We ran DFT (r2SCAN) on TaAcO₄ (C2/c, monoclinic) and found that its crystal density is 8.80 g cm⁻³ and its cohesive energy (E_coh) is 7.31 eV/atom.
We ran DFT (PBE) on Lu₂TlKO₄ (R3̄m, rhombohedral) and found that its formation energy per atom is -2.52 eV/atom.